{"compound": "polar orthorhombic HfO₂ (space group 29) with cation-site Al at 12.5% and compensating O vacancies on 3.12% of the O sublattice", "system": "clamped to the polar phase's (001) plane at +2% biaxial strain, in its own lowest orientation, one quasi-random Hf28Al4O62 cell", "method": "PBEsol", "remark": "not checked against measurements; the best-oriented polar phase is strongly distorted", "shortest axis of the pseudocubic unit cell [Å]": 4.933, "intermediate-length cell edge in the pseudocubic setting [Å]": 5.076, "longest pseudocubic lattice constant [Å]": 5.348}
{"compound": "antipolar orthorhombic (Pbca) Hf0.5Zr0.5O2 with Al on 3.12% of the cation sites, Gd on 3.12% of the cation sites and compensating vacancies on 1.56% of the O sites", "system": "stress-free, one quasi-random Hf15Zr15AlGdO63 cell", "method": "PBEsol", "remark": "not checked against measurements", "shortest axis of the pseudocubic unit cell [Å]": 5.014, "intermediate-length cell edge in the pseudocubic setting [Å]": 5.069, "longest pseudocubic lattice constant [Å]": 5.227}
{"compound": "monoclinic (P21/c) ZrO2 with Y on 6.25% of the cation sites and H on 3.12% of the anion sites", "system": "stress-free, one quasi-random Zr30Y2O62H2 cell", "method": "LDA", "remark": "not checked against measurements", "shortest axis of the pseudocubic unit cell [Å]": 5.109, "intermediate-length cell edge in the pseudocubic setting [Å]": 5.177, "longest pseudocubic lattice constant [Å]": 5.265}
{"compound": "Se-substituted tetragonal ZrO₂ (P42/nmc) with Se on 3.12% of the anion sites", "system": "stress-free, Zr32O62Se2 cell", "method": "r2SCAN", "remark": "not checked against measurements; the tetragonal cell is distorted, and is tetragonal only on average", "shortest axis of the pseudocubic unit cell [Å]": 5.154, "intermediate-length cell edge in the pseudocubic setting [Å]": 5.167, "longest pseudocubic lattice constant [Å]": 5.331}